First-principles data

At the ωB97M-V//ωB97X-D3(BJ) level, gaseous SiFCl2I (name: dichlorofluoroiodosilane) shows a change in the cation's energy on relaxing from the neutral's geometry of -0.38 eV.

At the ωB97M-V//ωB97X-D3(BJ) level, gaseous ReO2Cl3 (name: trichlorodioxorhenium) shows a change in the cation's energy on relaxing from the neutral's geometry of -0.64 eV and a change in the anion's energy on relaxing from the neutral's geometry of -0.42 eV.

According to ωB97M-V//ωB97X-D3(BJ), gaseous Ta(OH)4 (name: tetrahydroxotantalum) has a change in the cation's energy on relaxing from the neutral's geometry of -1.63 eV.

At the ωB97M-V//ωB97X-D3(BJ) level, gaseous SiBr2 (name: dibromosilylene) shows a change in the cation's energy on relaxing from the neutral's geometry of -0.42 eV and a change in the anion's energy on relaxing from the neutral's geometry of -0.26 eV.

At the ωB97M-V//ωB97X-D3(BJ) level, gaseous GaMe2F (name: fluorodimethylgallium) shows a change in the cation's energy on relaxing from the neutral's geometry of -0.69 eV.

At the ωB97M-V//ωB97X-D3(BJ) level, gaseous InH3(PMe3) (name: trihydrido(trimethylphosphine)indium) shows a change in the cation's energy on relaxing from the neutral's geometry (the cation is in loosely held pieces) of -2.47 eV.

According to ωB97M-V//ωB97X-D3(BJ), gaseous H2O (name: water) has a change in the cation's energy on relaxing from the neutral's geometry of -0.10 eV.

According to ωB97M-V//ωB97X-D3(BJ), gaseous IrCl3(NH2) (name: amidotrichloroiridium) has a change in the cation's energy on relaxing from the neutral's geometry of -0.91 eV.